MACE-MPA-0 (machine-learned potential) gives ZrHfSe4 in R-3m, #166 a V/N of 22.0 Å³/atom. DFT-PBEsol predicts that neutral interstitial Cu in Al6CuPt2 in P-3m1, #164 (36-atom cell) (remark: doubtful) has a DOS near EF (about ±0.4 eV) of 0.307 states/eV per atom. DFT-PBE gives LuY2Ni3Sb3 in P3m1 an E_f of -0.90 eV/atom. AM05 predicts that a (001)-oriented slab of FeCo (about 8 Å thick ({110} on the underlying cubic axes)) has a DOS near EF (about ±0.2 eV) of 1.407 states/eV per atom, a spin polarization ratio near the Fermi energy of -73.17 % and a highest spin magnetic moment among all atomic sites of 2.629 Bohr magnetons. When Si3N4 (phase not stated) is measured, the mean surface energy is 1.8 J/m² (clean powder). DFT-PBE gives the (0001) surface of β-Si3N4 in P63/m (4.4 Å film) (remark: doubtful: it includes the strain energy of another functional's geometry) a surface formation energy of 2.83 J/m². DFT-r2SCAN gives AlB3SbAs3 in R3m a calculated E_gap of 0.25 eV. SevenNet-l3i5 (machine-learned potential) gives an O-on-N substitution (next to 3 Sn and 1 Zr) in Sn3Zr3N8 in R-3m, #166 (1 in 16) a substitutional energy of -2.46 eV. DFT-PBE predicts that the (110) face of cubic BAs in F-43m, #216 (8.5 Å film) has an electron affinity of 4.73 eV. Measurements on BaFCl (P4/nmm) find a refractive index of 1.64 (tetragonal, at 589 nm). DFT-PBE predicts that matlockite-type BaFCl in P4/nmm has an average electronic part of the relative permittivity of 2.923, a n∞ (orientational average) of 1.710 and an optical birefringence (extraordinary minus ordinary) of -0.012. DFT-PBEsol predicts that the (100) face of wurtzite-derived ZnSiN2 (7.9 Å film) has an electron affinity of 3.57 eV. As measured, TiSi (Pnma) has a formation enthalpy of -39.2 kcal/mol, or -0.85 eV/atom (298 K). DFT (LDA) predicts that FeB-type TiSi (remark: doubtful: it includes the strain energy of another functional's geometry) has an E_f of -0.84 eV/atom. vdW-DF-cx predicts that Bi substituting for Te in a sheet of Sc2Se2Te (1 in 7) (remark: doubtful: it includes the strain energy of another functional's geometry) has a substitutional energy of 1.92 eV.